single Rh atom on suspended single-layer 1T-TiS₂ with one V_S in the top face, relaxed adsorption geometry, approach from above, periodic sheet of 47 atoms / r²SCAN+rVV10 / electron work function at the surface on the atom's side 5.59 eV
AlHCl* → AlH* + Cl* on Rh(111) / harmonic transition-state theory on optB88-vdW//rev-vdW-DF2 (remark: the same calculation in rev-vdW-DF2 missed its lab check on barriers; a bond is so stretched that an adsorbate may be little more than its pieces; the barrier may be far too high, as the path may not begin at the reactant's lowest pose) / log₁₀ of the forward rate constant k_f (s⁻¹) at 200 °C 2.4 / log₁₀ of the forward rate constant k_f (s⁻¹) at 300 °C 4.1 / log₁₀ of the forward rate constant k_f (s⁻¹) at 400 °C 5.3
bilayer of α-In2Se3 (fourfold side up) on α-In2Se3 (fourfold side down) in AbBcA AcBbA stacking, strain: +4% biaxial, stacking order: bottom → top, anions: uppercase / r²SCAN+rVV10 (remark: not checked against measurements) / stacking energy with respect to AbBcA BaCcB 126.60 meV per unit cell / interlayer distance between facing atomic planes 3.924 Å
O(2×2)/Ru(0001) surface with hcp-site O at 1/4 ML coverage, N atom (in C2H6NSi; bonded to 2 C and Si) of reacted SiH3(NMe2) (split into C2H7NSi (on Ru) and 2 × H (on Ru)), coverage 0.99 × 10¹⁴ cm⁻² / r²SCAN on r²SCAN+rVV10 geometries (remark: other products may be lower) / initial-state Bader charge of N (no core hole) -1.58 e / net Bader charge of the core-ionized nitrogen atom, core-hole charge included -1.34 e / screening electrons gained by the adsorbate with the core hole (Bader count, which overstates charge transfer) 0.70
α-cristobalite SiO₂(101) surface with 4.9 single silanol groups per nm², N atom (in C6H20HfN3O3Sn; bonded to 2 C and Sn; one of 2 alike) of the adsorbed product of the step Hf-O-H* + Sn(NMe2)4 → Hf-O-Sn(NMe2)3* + HNMe2 (earlier: HfCl4 binds at O-H and loses Cl as HCl, then H2O replaces the grafted group's Cl with OH, releasing HCl (three times)), coverage 0.61 × 10¹⁴ cm⁻² / r²SCAN ΔSCF on r²SCAN+rVV10 geometries (remark: its lab check passed, but had no case like this; the product may have lower forms) / nitrogen 1s ionisation energy referred to the adsorbate-free surface's vacuum level after calibration against a single measured line 404.10 eV
F on O's site in a stack of monoclinic HfO2(001) between TiN(111) electrodes, 2.2 Å from the electrode's outer plane at interface 1, at a site bonded to 2 Hf + 1 Ti, 6.3×10¹³ per cm² / LAK (remark: one site in one model; not checked against measurements) / defect formation energy at the electrode Fermi level, referenced to F₂ and O₂ molecules 0.61 eV
InGaZnO₄ in the amorphous phase, Ga atom (bonded to 5 O; 3.56 Å from the defect) at an O vacancy holding two H (charge 0; as two H on metals; the missing O was bonded to 2 In and 1 Ga; nearest metals In at 2.0 Å, Ga at 2.0 Å, In at 2.9 Å, Ga at 3.6 Å and Ga at 3.9 Å) / LAK on r²SCAN geometries (remark: such values missed their lab check; a learned potential made the glass; includes a lasting rearrangement of the glass; the sign means little, as η is near 1) / ⁷¹Ga quadrupolar coupling constant C_Q -20.5 MHz
gas-phase reaction TaF4Cl → TaF4 + Cl / PBE0-D3(BJ) / bond dissociation enthalpy (BDE) at 298 K 411.1 kJ/mol / entropy of reaction at 298 K and 1 bar 136 J/(mol K)
Al(C2H5)3I adsorbed on Al-terminated θ-CuAl2(001) / rev-vdW-DF2 (remark: this method missed its lab check) / formation energy relative to Al(s), CH₄(g), HI(g) and H₂(g) 1.61 eV
a free-standing (011) film of 12 cation layers cut from polar orthorhombic (Pca21) HfO2, polar axis c, with 3 H2O taken up on each face and 1 × (H⁺ taken off on the positive face and H⁺ added on the negative face) per 37 Å² cell / r²SCAN+rVV10 (remark: not checked against measurements; some molecules are loosely bound and turn easily; sensitive to the arrangement of H; the k-mesh can miss a band edge) / electron affinity from the bulk CBM at the positive polar surface 1.61 eV / electron affinity χ of the negatively poled surface, referenced to the bulk conduction band minimum 1.52 eV
Cu(111) slab, initially bare, with F surface coverage of 6.1 atoms per square nanometre, removal of one surface atom as CuF2(g), simulation cell with a 0.66 nm² cross-section parallel to the surface / r²SCAN+rVV10 (remark: not checked against measurements; an upper bound) / minimum removal energy over the sites sampled, any ligands coming from the surface 4.62 eV
W(110) (clean surface), reaction Hf(NMe2)4 → Hf(NMe2)3* + NMe2* (Hf(NMe2)4 = tetrakis(dimethylamido)hafnium) at a full inhibitor layer of hexanethiol (bound by HexSH → C6H13S* + ½ H2; 6.1 per nm²), less one molecule per cell,, cell footprint 1.48 nm² / rev-vdW-DF2//r²SCAN+rVV10 (remark: not checked against measurements; from a constrained structure, not a true saddle; the reference layer relaxed to a lower form) / transition-state energy relative to the separated reactants 6.71 eV / ΔE‡ (from the adsorbed state) 7.38 eV / change in transition-state energy due to the inhibitor (inhibited − uninhibited, most favorable site on each) 9.71 eV
clean (110) face of InAs, reaction Si (adatom) + In (top layer) → Si (top layer) + In (adatom) (an adatom's exchange into the top layer), cell cross-section 1.57 nm² parallel to the surface / r²SCAN+rVV10 (remark: not checked against measurements) / net energy change on reaction, ΔE -1.04 eV
one added water molecule (whole or as two hydroxyls) in amorphous In-Zn oxide (In:Zn = 1:2), Fermi level at the conduction band minimum, against water vapour / DFT-r2SCAN (remark: a learned potential made the glass; not checked against measurements, and a related check on crystals missed; without dispersion) / standard deviation over sites beside voids of the formation energy (charge 0, as two hydroxyls) 0.37 eV / standard deviation over sites beside voids of the formation energy (charge 0, as a whole molecule) 0.27 eV
(0001) face of beta-Si₃N₄ carrying 6.0 NH₂ and 6.0 NH groups per square nanometer, etch step (*N)2(*NH)Si(OH) + HF(g) → (*N)2SiF(OH)···*NH2 (HF adding across the Si-N back bond (to *NH)), computational cell spanning 1.50 nm² in the surface plane / transition-state theory on HSE06-D3(BJ)//r²SCAN+rVV10 with a CCSD(T) cluster correction (remark: r2SCAN+rVV10 missed its lab check on barriers; a higher saddle may lie on the way) / log10 of the elementary-step rate per free surface site in s⁻¹ from the gas at p = 1 Torr and T = 25 °C -12.9 / log10 of the elementary-step rate per free surface site in s⁻¹ from the gas at p = 1 Torr and T = 250 °C -6.3 / log10 of the elementary-step rate per free surface site in s⁻¹ from the gas at p = 1 Torr and T = 600 °C -2.8 / log10 of the elementary-step rate constant in s⁻¹ from the adsorbed state at T = 25 °C -12.9 / log10 of the elementary-step rate constant in s⁻¹ from the adsorbed state at T = 250 °C -2.2 / log10 of the elementary-step rate constant in s⁻¹ from the adsorbed state at T = 600 °C 3.5
O_i in a-In-Ga-Zn-O (In:Ga:Zn = 2:1:2), at a site where it rests at charge 0 as a peroxide ion, with O bonded to Zn at 1.99 Å, Zn at 1.99 Å, and O bonded to Zn at 1.96 Å, In at 2.24 Å, Fermi level at the conduction band minimum, against ½O2 / DFT-HSE06 (remark: a learned potential made the glass; not checked against measurements, and a related check on crystals missed; one site in one model) / formation energy in charge state 0 0.43 eV / formation energy in charge state -2 -0.68 eV
gas-phase dissociative ionization e⁻ + ZnCp → Zn⁺ + Cp + 2 e⁻ / r²SCAN-D4//ωB97X-D3(BJ) (remark: not checked against measurements) / thermodynamic threshold (T = 0 K) 10.20 eV
4H-silicon carbide in No. 186, B-for-Si substitution neighboring an interstitial O atom, ground-state configuration in each charge state / DD-r²SCAN (remark: not checked against measurements) / algebraically smallest eigenvalue of P_ij, the elastic dipole tensor, in the 0 charge state (positive if the crystal expands) -3.5 eV / intermediate eigenvalue of the elastic dipole tensor in charge state 0 (positive for lattice expansion) 8.8 eV / P_1 in the 0 charge state (elastic dipole principal values ordered P_1 ≥ P_2 ≥ P_3, positive for dilatation of the crystal) 19.8 eV
freestanding Al₂O₃ thin film with (001) surfaces and 6 cation layers derived from the bulk θ structure (C2/m), indexed using lattice parameters 11.8, 2.9 and 5.6 Å, 2×1 simulation cell, 5 H₂O per 34 Å² added to each of the two surfaces / LDA on r²SCAN+rVV10 geometries (remark: not checked against measurements) / formation energy from bulk corundum (α, R3̄c) and free H₂O molecules at 0 K -201.1 meV per cation / energy of the crystal that it was cut from relative to the bulk α (corundum, R-3c) phase 127.8 meV per cation
isolated neutral Mo–Au atom pair, different orbitals for different spins, lowest state found / scalar-relativistic r²SCAN / number of unpaired electrons (n_α − n_β) at r = 0.35 Å 1 / number of unpaired electrons (n_α − n_β) at r = 0.4 Å 3 / number of unpaired electrons (n_α − n_β) at r = 0.45 Å 3 / number of unpaired electrons (n_α − n_β) at r = 0.5 Å 3 / number of unpaired electrons (n_α − n_β) at r = 0.6 Å 3 / number of unpaired electrons (n_α − n_β) at r = 0.7 Å 5
Si(100)-(2×1):H with one H bonded to each Si of every dimer, band of the antisymmetric C-H stretch of CH3 bonded to Al (4 modes per cell) at the reacting site after the step Si-H* + AlMe3 → Si-AlMe2* + CH4, cell covering 1.2 square nanometres / DFT-PBEsol (remark: the product may have lower forms) / bond length averaged over the stretching bonds 1.105 Å
thermal ALD of Al₃Ta on Al-terminated Al₃Ta(110) using TaF₅, Al(CH₃)₂Cl and H₂ in sequence, doses: 10 Pa for 2 s then 100 Pa for 10 s then 100 Pa for 10 s, with 5 s purges / a mean-field microkinetic model on rev-vdW-DF2 (worse than guessing on published processes) (remark: this model missed its lab check; saturation is unsure, as dense layers rebuild the surface; self-limited growth, off the film's composition, with solid TaC favoured; not yet steady) / net Al deposition per ALD cycle at 200 °C 0.00 atoms/nm² / net Ta deposition per ALD cycle at 200 °C 0.32 atoms/nm²
otherwise H-covered Si(110), reaction Cl* + H* → HCl(g) (recombinative desorption) at two bonded surface atoms (Si-Cl and Ge-H), 1.25 nm² cell / r²SCAN+rVV10 (remark: not checked against measurements) / ΔE_rxn (separated products) 2.69 eV / ΔE_r to the adsorbed product state, prior to desorption 2.40 eV / desorption energy E_des (gaseous product) 0.29 eV
amorphous In-Ga-Zn oxide (In:Ga:Zn = 1:4:1), O atom (neighbours Ga at 1.82 Å (which has 4 O), Ga at 1.89 Å (4 O), Zn at 2.01 Å (5 O); 3.13 Å from the defect) at an O vacancy holding one H (charge +1; as H on metal; the missing O was bonded to 3 Ga; nearest metals Ga at 1.8 Å, Ga at 2.3 Å, Ga at 2.8 Å, Ga at 3.0 Å and Ga at 3.1 Å) / DFT-r2SCAN (remark: such values missed their lab check; a learned potential made the glass; the sign means little, as η is near 1) / ¹⁷O NMR quadrupolar coupling parameter C_Q -4.87 MHz / electric-field-gradient (EFG) asymmetry η 0.98
gaseous GaMe2(NMe2), name: (dimethylamido)dimethylgallium / ωB97M-V//ωB97X-D3(BJ) (remark: not checked against measurements) / adiabatic ionisation energy 7.42 eV
bridged organosilica glass (SiCOH) with 25% CH₂ and 75% O bridges (simulated as Si₃₂C₁₆O₄₈H₃₂), reaction Si-C + H2 → Si-H + H-C of one molecule with one Si-C bond, one representative site, d(Si–C) = 1.86 Å, attacked Si bound to 2 O + 2 C, leaving C to 2 H + 2 Si, ∠Si–C–X = 107°, 110°, 115° / transition-state theory on r²SCAN+rVV10 (remark: not checked against measurements; the glass is a bond-switching model; other bonds change too; may be several orders of magnitude too high; no tunnelling or back reaction) / log₁₀ k (k in s⁻¹, from the reactant complex, 25 °C) -39.2 / common logarithm of the rate per bond in s⁻¹ at sorption equilibrium with 1 bar of gas at 25 °C -44.2
polar orthorhombic (Pca21) HfO2 with Gd on 3.12% of the cation sites and Ta on 3.12% of the cation sites, stress-free, one quasi-random Hf30GdTaO64 cell / r²SCAN+rVV10 (remark: not checked against measurements) / ε_∞ (mean) 4.75
a parallel bilayer of GaS sliding from AbbA BccB to AbbA CaaC stacking, sites lettered from the bottom, anions in capitals / rev-vdW-DF2 (remark: not checked against measurements) / lattice constant (fixed at the monolayer value) 3.600 Å / Δ(V_vac,top − V_vac,bottom) 32.9 mV / switchable out-of-plane polarization P_2D (half the absolute change in dipole per area) 0.146 pC/m / C11 component of the monolayer's 2D stiffness tensor 85.2 N/m / C12 component of the monolayer's 2D stiffness tensor 19.5 N/m
single V atom on free-standing graphene with a C monovacancy / HSE06+rVV10 on r²SCAN+rVV10 geometries (remark: the same calculation in r2SCAN+rVV10 missed its lab check) / E_ads at the most favorable site, referenced to the isolated atom, positive for binding 6.78 eV / ΔE_TS for atom permeation, referenced to the gas-phase atom -3.50 eV / energy at the global minimum site vs. adatom on the pristine sheet -6.02 eV / energy at the top of the pass-through path measured from the adatom state on the pristine monolayer -2.74 eV
Ag substituting for Ni at the Σ3 (112)[11̄0] symmetric tilt grain boundary in CsCl-type NiAl, GB solute coverage = 4.98 atoms nm⁻² / PBEsol + Landauer transport (remark: the same calculation in r2SCAN missed its lab check on pure metals' clean boundaries; the solute changed the boundary's structure; may not be converged) / solute contribution to the specific grain boundary resistance 0.040 fΩ m² / resistance–area product (RA) 0.321 fΩ m² / mean electron reflection probability 25.2 % / Landauer–Büttiker conductance per unit area 0.7857 ×10¹⁵ S/m²
HF adsorbed on Si-terminated TaSi2(10-12) / detailed balance with unit sticking on RPBE//rev-vdW-DF2 (remark: the same calculation in rev-vdW-DF2 missed its lab check on binding energies) / base-10 logarithm of the desorption rate constant in s⁻¹ at 200 °C 13.3 / base-10 logarithm of the desorption rate constant in s⁻¹ at 300 °C 13.3 / base-10 logarithm of the desorption rate constant in s⁻¹ at 400 °C 13.3
molecular O₂ trapped interstitially in an amorphous In/Ga/Zn oxide, In:Ga:Zn = 3:1:2, site adjoining a void, optimized at q = 0 to O₂ of spin multiplicity 3, one O with a 2.59 Å bond to In, the other with no M–O bond / DFT-r2SCAN (remark: a learned potential made the glass; not checked against measurements, and a related check on crystals missed; one site in one model) / defect correlation energy U_eff 0.14 eV